## ordered Cs₀.₅K₁.₅S (space group No. 69)
vdW-DF-C09 results
remark: doubtful
orientationally averaged effective hole mass (harmonic average): 3.047 mₑ

## Nb2O5 (space group Pbam)
r2SCAN meta-GGA results
orientationally averaged effective hole mass (harmonic average): 4.336 mₑ

## Hf₃Se₄Te₂ (space group No. 12), at 1.5 GPa
r2SCAN+D3(BJ) results
a-axis length: 14.30 angstrom
unit-cell parameter b: 3.791 angstrom
c: 8.975 angstrom
D_calc: 7.846 g/cm^3
average distance from each atom to its closest neighbor: 2.696 angstrom
shortest bond length from Te to its first coordination sphere: 2.855 angstrom

## MnCoZn2 (space group I4/mmm), at 9 GPa
WC results
total magnetic moment per atom: 1.0 Bohr magnetons per atom

## tetragonal cesium superoxide, (001) biaxial strain, ε = +2.4%
DFT (PBEsol) results
remark: doubtful: the average over energy may be far from the value at the Fermi level itself, and can even change the other way
density of states within about 0.2 eV of the Fermi energy: 2.216 states/eV per atom

## Ta₂Mn₄FeIr (space group No. 6)
DFT (PBEsol) results
remark: not the ground state
density of states within about 0.2 eV of the Fermi energy: 1.156 states/eV per atom
spin polarization P close to the Fermi level: -0.37 %
maximum spin magnetic moment on a single atom: 1.369 Bohr magnetons

## Ce₂HfO₆ (space group No. 164)
MACE-MPA-0 (machine-learned potential) results
formation energy from the elements: -3.6 eV atom⁻¹

## CaBiF6 (space group P3)
r2SCAN meta-GGA results
remark: doubtful: the average over energy may be far from the value at the Fermi level itself, and can even change the other way
density of states within about 0.4 eV of the Fermi energy: 0.209 states/eV per atom

## K2PbSnGeTe4 (space group Cm)
DFT (PBEsol) results
remark: doubtful: two programs disagree under PBEsol
589 nm extinction coefficient: 1.458

## carbon disulphide (space group No. 136)
HSE12s results
computed Eg (direct): 3.834 eV

## TiW2Mo4Al (space group R3m), +2% uniaxial strain along [0001], other dimensions held
r2SCAN meta-GGA results
density of states within about 0.4 eV of the Fermi energy: 0.826 states/eV per atom
elastic strain energy: 6.442 meV/atom
longitudinal stress in uniaxial tension (+) or compression (−): 6.841 GPa

## ZrTaSe₂Te₂ (space group No. 164), at 0.5 GPa
r2SCAN+D3(BJ) results
a-axis length: 3.725 angstrom
c: 12.86 angstrom
D_calc: 7.366 g/cm^3
average distance from each atom to its closest neighbor: 2.736 angstrom
shortest bond length from Ta to its first coordination sphere: 2.792 angstrom
longest Ta–X distance (X = first-shell neighbor): 2.792 angstrom